Simulation summary

1. ordered GaAs0.5P0.5 (space group P3m1): r2SCAN with spin-orbit coupling energy separation between the valence-band maximum and the split-off band in r2SCAN 0.237 eV, valence-band-edge spin splitting calculated with r²SCAN 0.000 meV, Rashba parameter at the VBM (r2SCAN) 0.00 eV Å, CBM spin splitting (r2SCAN) 0.000 meV, α_R (CBM, r2SCAN) 0.00 eV Å
2. half-Heusler YPtSb: r2SCAN with spin-orbit coupling energy separation between the valence-band maximum and the split-off band in r2SCAN 0.730 eV, valence-band-edge spin splitting calculated with r²SCAN 1 meV, CBM spin splitting (r2SCAN) 0.000 meV, α_R (CBM, r2SCAN) 0.00 eV Å, r2SCAN VBM valley splitting 0.000 meV